{"compound": "oxygen interstitial near the heterointerface of an amorphous Al2O3 film on amorphous InGa3Zn2O8", "system": "2.2 Å into the amorphous InGa3Zn2O8 from interface 1, bonded to 1 Al + 1 In + 1 Zn at charge +2, bonded to 2 Al + 1 Ga + 1 Zn at charge -2, Fermi level at the VBM of amorphous InGa3Zn2O8, against O2 molecules", "method": "r²SCAN", "remark": "one site in one model; not converged with the cell's size; its depth differs with its charge; not checked against measurements", "defect formation energy in charge state -1 [eV]": 2.40}
{"compound": "amorphous In-Zn oxide (In:Zn = 1:5)", "system": "O atom (bonded to 5 Zn at 1.97 to 2.46 Å), defect-free, quenched sample 4", "method": "HSE06 on r2SCAN geometries", "remark": "such values missed their lab check; a learned potential made the glass", "¹⁷O C_Q [MHz]": 1.84}
{"compound": "Ru(PF3)4 adsorbed on Al/Ru-terminated RuAl(110)", "method": "r2SCAN+rVV10//rev-vdW-DF2", "remark": "the same calculation in rev-vdW-DF2 missed its lab check; some starts fell apart, so it may be short-lived; the slab's lower magnetic state isn't used", "formation energy (reference phases: Ru(s), HF(g), PH3(g), H2(g)) [eV]": -11.67}
{"compound": "HfZrO4", "space_group": "Pc", "system": "C on O's site next to Ga on Hf's site, an ordered alloy, in its lowest form at each charge", "method": "HSE", "remark": "not checked against measurements", "lowest diagonal component of the elastic dipole tensor in its principal axes, for charge state -3 and a Fermi level at the valence band edge (positive if it swells the crystal) [eV]": 4.4, "middle eigenvalue of the elastic dipole tensor, charge state -3, EF at the valence band maximum (positive for lattice expansion) [eV]": 16.0, "maximum principal elastic dipole, charge -3, EF − E_VBM = 0 (positive for expansion) [eV]": 21.2}
{"compound": "subsurface interstitial Si under the Nb(110) surface", "system": "1.6 Si atoms/nm², most stable site 2.15 to 4.3 Å deep", "method": "rev-vdW-DF2", "remark": "this method missed its lab check on pure metals; metastable, as a structure with a displaced host atom lies lower", "absorption energy (Si taken from solid Si, negative if exothermic) [eV]": 1.94, "relative energy vs. surface Si [eV]": 2.36}
{"compound": "α-alumina", "system": "Ni_i, spin-1/2 center with charge -1 and roughly C1 symmetry", "method": "HSE", "remark": "this charge is never the stable one", "net unpaired spin on all aluminum atoms combined [electrons]": 0.29, "net unpaired spin on all nickel atoms combined [electrons]": 0.22, "net unpaired spin on all oxygen atoms combined [electrons]": 0.50}
{"compound": "a layer of atomic O on the Ir(111) surface", "system": "15.5 O atoms/nm²", "method": "r2SCAN+rVV10 on rescaled rev-vdW-DF2 geometries", "remark": "the same calculation in rev-vdW-DF2 missed its lab check on pure metals; metastable, as a structure with a displaced host atom lies lower", "reaction energy per O atom for H2O(g) → O* + H2(g), negative if exothermic [eV]": 1.31}
{"compound": "an extra Ga atom in silicon-rich hydrogenated amorphous silicon nitride (SiN:H) with 13% H", "system": "charge +3, Fermi level at mid-gap, mean over cells' lowest sites", "method": "r2SCAN+rVV10 on r2SCAN geometries", "remark": "not checked against measurements; the glass is a bond-switching model; charge or spin leaves the guest in some cells", "solution energy with bulk gallium as the reference state [eV]": 4.96, "solution energy relative to a free Ga atom [eV]": 1.93}
{"compound": "hexagonal lanthanum oxide", "space_group": "#164", "system": "O_i-Zr_La associate, 0 charge state, S = 1/2, symmetry close to Cs", "method": "HSE", "remark": "this charge is never the stable one", "net unpaired spin on all lanthanum atoms combined [electrons]": -0.01, "net unpaired spin on all oxygen atoms combined [electrons]": 1.01, "net unpaired spin on all zirconium atoms combined [electrons]": 0.00}
{"compound": "InAlP2", "space_group": "#115", "system": "Re_Al", "method": "r2SCAN with HSE06 band edges", "remark": "such peaks were too low in GaN", "emission peak energy for radiative electron capture in charge state +1 [eV]": 1.38}
{"compound": "bare Cu(100)", "system": "C atom (bonded to 3 H and N; one of 6 alike) of intact adsorbed HfCp(NMe2)3, coverage 0.99 per nm²", "method": "r2SCAN ΔSCF on r2SCAN+rVV10 geometries", "remark": "not checked against measurements", "C 1s CLS (ref.: C bonded to 3 H and N in HfCp(NMe2)3 gas, WF of adsorbate-free surface added) [eV]": -0.36, "initial-state part of the C 1s shift (relative to C bonded to 3 H and N in gaseous HfCp(NMe2)3, after adding the adsorbate-free surface's work function) [eV]": 1.89, "final-state (screening) part of the C 1s shift (relative to C bonded to 3 H and N in gaseous HfCp(NMe2)3, after adding the adsorbate-free surface's work function) [eV]": -2.25}
{"compound": "germanium (Ge)", "system": "Sb_Ge-S_Ge associate, at the measured lattice, charge +1, atom: Sb with 3 Ge at 2.61 to 2.62 Å and 1 S at 3.31 Å, part of the defect", "method": "r²SCAN", "ground-state q_Bader(Sb) [e]": 0.03}
{"compound": "reaction Rh(hfac)(CO)2* → Rh(CO)2* + hfac* on Rh(111) precovered with 7.6 O per nm²", "system": "1.57 nm² cell, hfac: hexafluoroacetylacetonate", "method": "harmonic transition-state theory on RPBE//rev-vdW-DF2", "remark": "the layer has a lower arrangement that the search missed; the barrier may be too high, as the path starts above the reactants' lowest state; the layer rearranges into a higher form than its reference, and a lower one may exist; the search may have missed a lower arrangement of the layer; may be too fast, as any rise to the separated fragments isn't counted", "log₁₀ of the reaction probability per gas-surface collision at 300 °C, without blocking by the layer": -36.1}
{"compound": "gas-phase proton-transfer reaction Ta(CH3)3Cl2 + PH3 → Ta(CH3)3(PH2)Cl + HCl", "method": "CCSD(T)//ωB97X-D3(BJ)", "remark": "the same calculation in ωB97M-V missed its lab check on activation energies; the saddle lies below the separated products; its basis overbinds saddles with such heavy atoms, so the barrier is probably too low", "enthalpy of activation at 298 K (singlet pathway, from separated reactants) [kJ mol⁻¹]": 139.4}
{"compound": "clean MgO(100) surface", "system": "ordered monolayer of the phosphonic acid C6H7O3P (R-PO(OH)2 → RPO3H* + H*, R = phenyl, H* on a surface anion), 2-molecule cell, 3.25 molecules/nm²", "method": "rev-vdW-DF2", "remark": "this kind of calculation missed its lab check; such tilts were far too large", "tail tilt ⟨θ⟩ from the surface normal [degrees]": 39}
{"compound": "β-Ga2O3", "space_group": "C2/m", "system": "Sr on Ga's site, charge +1, spin 1, on the Ga site with 6 O at a mean 2.00 Å, about Cs symmetry, nucleus: Ga with 6 O at 1.93 to 2.07 Å, 2.07 Å from the atom with the most spin, mean of 2 alike", "method": "DD-PBE0 on HSE06 geometries", "remark": "a lower, rearranged state exists; the isotropic part lacks core polarization", "A_iso(⁶⁹Ga) [MHz]": -16.9, "axial hyperfine coupling constant b of ⁶⁹Ga (with A∥ = a + 2b) [MHz]": 0.28}
{"compound": "gas-phase dissociative electron attachment e⁻ + Hf(OMe)4(SMe2) → Hf(OMe)4⁻ + Me2S", "method": "ωB97M-V//ωB97X-D3(BJ)", "remark": "not checked against measurements", "thermochemical threshold at 0 K [eV]": 1.19}
{"compound": "cleavage of the Si–N bond of the silicon nitride cluster model SiF3-N(SiH3)2 by H3PO4 in aqueous solution", "system": "1 extra explicit H2O, etchant concentration 1 mol/L, stepwise via adduct", "method": "ωB97M-V/C-PCM//B3LYP-D4", "remark": "this method missed its lab check", "relative free energy of the product complex (PC) at 25 °C, with the sum of the isolated reactants set to zero [kJ mol⁻¹]": -18.8}
{"compound": "tantalum(V) nitride (Ta3N5)", "space_group": "#63", "system": "Pt_Ta, 8f Wyckoff site, 6 N neighbours at a mean 2.09 Å, elemental reservoirs", "method": "r2SCAN with HSE06 band edges", "remark": "not checked against measurements", "formation energy (EF = Eg/2) [eV]": 7.29, "stable charge state q at midgap EF [e]": -1}
{"compound": "cubic yttrium oxide", "system": "Ge_Y-Ge_Y associate, charge -1, spin 1/2, on the Y site with 6 O at a mean 2.28 Å and the Y site with 6 O at a mean 2.28 Å, about C1 symmetry, nucleus: O with 1 Ge at 1.87 Å and 3 Y at 2.36 to 2.45 Å, 1.87 Å from the atom with the most spin", "method": "HSE", "remark": "this charge is never the stable one", "smallest-magnitude principal value of the ¹⁷O hyperfine tensor [MHz]": -56.0, "¹⁷O HFC principal value Aii (second largest in magnitude) [MHz]": -56.3, "¹⁷O principal hyperfine coupling constant (largest in magnitude) [MHz]": -108, "core-polarisation term of the isotropic ¹⁷O HFCC [MHz]": 13.3}
{"compound": "amorphous SiO2 with an amorphous Hf0.5Zr0.5O2 overlayer", "system": "Zr atom (bonded to 6 O at 1.96 to 2.52 Å; 1.8 Å from the defect's centre; 2.3 Å into the amorphous Hf0.5Zr0.5O2 from the interface) at an O vacancy (charge +2; 2.7 Å into the amorphous Hf0.5Zr0.5O2 from the interface) in a stack", "method": "r2SCAN ΔSCF on HSE06 geometries", "remark": "atoms' shifts narrowly missed their lab check; one small model of the interface; includes a wider rearrangement of the stack; atoms move off their sites", "Zr 3d BE shift vs. the same atom without the defect [eV]": 0.32}
{"compound": "titanium disilicide (TiSi2)", "space_group": "#70", "system": "I at a vacancy trap on the Ti sublattice, 4 Ti and 10 Si around I, one Si hop giving V_Si + Si_Ti, vacancy E_f included, I uptake from HI with H2 evolution, removed Ti relative to its elemental phase", "method": "r²SCAN", "remark": "not checked against measurements", "energy of solution ΔE_sol (ZPE not included) [eV]": 6.67, "ZPE-corrected solution energy [eV]": 6.69}
{"compound": "parallel-stacked bilayer WSi2N4 (AbBcBbA BcCaCcB)", "system": "biaxial strain of -2%, stacking sequence read from the bottom up, capital letters denote anions", "method": "rev-vdW-DF2", "remark": "not checked against measurements", "VBM energy with the top-side vacuum level set to zero [eV]": -5.515, "CBM energy referenced to the top-surface vacuum level [eV]": -3.125}
{"compound": "amorphous In-Ga-Zn oxide (In:Ga:Zn = 5:1:6)", "system": "O atom (bonded to 1 In and 2 Zn; 3.41 Å from the defect) at an O vacancy holding one H (charge +1; as H on metal; the missing O was bonded to 2 In and 2 Zn; nearest metals Zn at 2.0 Å, In at 2.1 Å, In at 2.1 Å, Ga at 3.7 Å and Ga at 3.7 Å)", "method": "r²SCAN", "remark": "not checked against measurements; a learned potential made the glass; includes a lasting rearrangement of the glass; without the cell's charged background, about 0.2 eV higher per unit of positive charge; with the core hole its sign may differ", "initial-state ΔBE(O 1s) vs. the O mean in the defect-free film [eV]": -0.30, "initial-state chemical shift of the O 1s XPS binding energy from the same atom's defect-free value [eV]": 0.13}
{"compound": "gaseous GaH2(NHtBu)", "system": "name: (tert-butylamido)dihydridogallium", "method": "G0W0@ωB97X-D3(BJ)//ωB97X-D3(BJ)", "negative of the energy of occupied level 1 relative to vacuum, counted from the highest, degenerate levels grouped [eV]": 8.9}
{"compound": "rock-salt lead selenide", "system": "Ge_Se, dopant-favourable growth limit, (Δμ_Ge, Δμ_Se) = (0, -1.33) eV with respect to the elements", "method": "r2SCAN+rVV10 with HSE06 band edges", "remark": "not checked against measurements", "ΔEf(q = -1) with the Fermi energy at the VBM [eV]": 2.10, "ΔEf(q = -2) with the Fermi energy at the VBM [eV]": 2.16, "formation energy (EF = Eg/2) [eV]": 1.44}
{"compound": "MgZn7Se8", "space_group": "#216", "system": "Mn_Zn, ordered alloy, Wyckoff position 4b coordinated by 4 Se atoms at 2.47 Å on average, in the growth limit that minimizes the defect formation energy, with Mn and Zn chemical potentials of -1.87 and -1.55 eV referenced to the pure elements", "method": "r2SCAN with HSE06 band edges", "remark": "not checked against measurements", "ΔEf(q = 0) with the Fermi energy at the VBM [eV]": 0.08, "formation energy (EF = Eg/2) [eV]": 0.08}
{"compound": "gaseous AlMe2(hmds)", "system": "name: (bis(trimethylsilyl)amido)dimethylaluminium", "method": "ωB97M-V without VV10//ωB97X-D3(BJ)", "total dipole moment [D]": 0.30}
{"compound": "alpha-calcium fluoride", "system": "V_Ca, μ_tot(q = 0) = 0 μB, μ_tot(q = -1) = 1 μB", "method": "HSE", "configuration coordinate displacement ΔQ for the 0/-1 transition [amu^½ Å]": 6.90, "maximum atomic displacement between charge states 0 and -1 [Å]": 1.07}
{"compound": "Pt(MeCp)Me3 adsorbed on fluorinated bixbyite In2O3(111), with 3.4 bridging F per nm²", "system": "molecular adsorption, coverage 0.56 nm⁻²", "method": "HSE06-D3//r2SCAN+rVV10", "remark": "not checked against measurements", "adsorbate binding energy Eb (more negative = stronger binding) [eV]": -1.30}
{"compound": "amorphous In-Ga-O with In:Ga = 2:1", "system": "In atom (with a share of the trapped electrons; neighbours O at 2.12, 2.25, 2.27 and 2.29 Å; nearest metal Ga at 2.75 Å; 1.97 Å from the defect) at an O vacancy holding one H (charge -1; as H on metal; the missing O was bonded to 2 In and 1 Ga; nearest metals Ga at 1.5 Å, In at 2.0 Å, In at 2.6 Å, In at 3.2 Å and Ga at 3.2 Å)", "method": "LAK ΔSCF on r2SCAN geometries", "remark": "not checked against measurements; a learned potential made the glass; it may ionize in a larger cell; metals trap two of the electrons, and in HSE06 such forms are almost never as stable as charge +1; without the cell's charged background, about 0.2 eV higher per unit of positive charge", "In 3d core-level binding energy shift relative to the In average in the defect-free film [eV]": -0.47}
{"compound": "Ru(0001) covered by a quarter monolayer of hcp-hollow O in a (2×2) structure", "system": "band of the C-C stretch of CH bonded to two C and Ru (the 3rd highest in wavenumber of 3 such; 3 modes per cell) at the reacting site after the step RuCp2 → C10H9Ru* + H* (RuCp2 dissociates at a C-H bond of a ring), slab model with a cell area of 1.0 nm²", "method": "GGA-PBEsol", "remark": "such values missed their lab check in r2SCAN+rVV10; the product may have lower forms", "intensity-weighted average harmonic wavenumber [cm-1]": 1095}